Computed values

monoclinic HfO2 (No. 14), pair made of a tin atom occupying a hafnium lattice site and a copper interstitial defect (Sn_Hf–Cu_i), charge -1, atom: Sn with 6 O at 2.09 to 2.68 Å and 1 Cu at 2.42 Å, part of the defect | PBEsol ΔSCF on r2SCAN geometries (remark: such values missed their lab check, which had only other elements) | ΔE_B(Sn 3d) relative to Sn_Hf (q = 0): -1.90 eV
diamond cubic Si, pair made of a substitutional platinum atom and a substitutional tin atom (PtSi–SnSi), charge +2, atom: Sn with 3 Si at 2.55 to 2.56 Å and 1 Pt at 2.59 Å, part of the defect | PBEsol ΔSCF on r2SCAN geometries (remark: such values missed their lab check, which had only other elements; one k-point can split like atoms by about 0.3 eV; less sure, as charge may have moved towards the hole) | ΔE_B(Sn 3d) relative to Sn_Si (q = 0): 0.67 eV
wurtzite GaN, pair made of a magnesium atom occupying a gallium lattice site and a tin atom occupying a gallium lattice site (MgGa–SnGa), charge 0, atom: Sn with 4 N at 2.01 to 2.07 Å, part of the defect | PBEsol ΔSCF on r2SCAN geometries (remark: such values missed their lab check, which had only other elements) | ΔE_B(Sn 3d) relative to Sn_Ga (q = +1): -0.46 eV
diamond-cubic Ge, pair made of a substitutional phosphorus atom and a substitutional tin atom (PGe–SnGe), at the measured lattice, charge +1, atom: Sn with 1 P at 2.56 Å and 3 Ge at 2.59 to 2.60 Å, part of the defect | HSE06 ΔSCF on r2SCAN geometries (remark: such values missed their lab check, which had only other elements; one k-point can split like atoms by about 0.3 eV) | ΔE_B(Sn 3d) relative to Sn_Ge (q = 0): 0.60 eV